First-principles data

Q: What does MACE-MPA-0 (machine-learned potential) give for K2NaTa3O9 (P-3m1)?
A: The lowest zone-center optical phonon frequency (negative if imaginary) is -31.56 cm-1.